Benchmark for TaN (P-62m)

### Thermal expansion at 300 K
| source | value | notes |
|---|---|---|
| r2SCAN, quasi-harmonic to first order | 4.1 10⁻⁶/K | calculated |
| first-order quasi-harmonic phonons in HSE06 (with r2SCAN's k-mesh correction) | 3.8 10⁻⁶/K | calculated |
| r2SCAN meta-GGA | 4.1 10⁻⁶/K | calculated |
| fully quasi-harmonic phonons in HSE06 (with r2SCAN's k-mesh correction) | 3.9 10⁻⁶/K | calculated |
| experiment | 3.2 10⁻⁶/K | ε, hexagonal |